First-principles data

Task: estimate the DFT-PBEsol result for ordered Si0.5Sn0.5 (P63mc, hexagonal).
Answer: elastic stiffness coefficient c44 30.65 GPa, Poisson's ratio (Hill) 0.244, empirically predicted hardness H_V 5.809 GPa, isotropic aggregate V_P 5.004 km s⁻¹, polycrystalline shear wave velocity 2.912 km s⁻¹ and Debye temperature (elastic) 321.1 K

Task: estimate the HISS result for CuFeBr2I2 (C2, monoclinic).
Answer: effective mass of electrons 3.34 m0

Q: What does DFT-PBEsol give for V3Al (Pm-3n) (+1% biaxial strain in the (001) plane) (remark: doubtful)?
A: The ΔE vs. the undeformed cell is -3.413 meV/atom.

Task: estimate the EAM (force field) result for NiAgCo3 (Cm).
Answer: softest optical mode frequency at q = 0 (negative if unstable) 109.6 1/cm